* tetragonal barium iron niobate (P4/mmm, tetragonal), P4/mmm-ordered, unlike-pair fraction 67%: PBEsol density of states within about 0.4 eV of the Fermi level 0.221 states/eV per atom, spin polarisation near the Fermi level -44.92 %, largest spin moment on one atom 3.561 μB, energy relative to the Fm-3m order 6.894 meV/atom
* C2H3P (Cmc21): vdW-DF3-opt1 volume 12 Å³/atom
* cubic double perovskite BYNO: AM05 lowest optical phonon at the zone centre (negative if imaginary) -74.01 cm⁻¹
* rhombohedral ordered W₀.₅Mo₀.₅O₃ (R3m, rhombohedral): PET-MAD-S 1.6 (machine-learned potential) volume 14 Å³/atom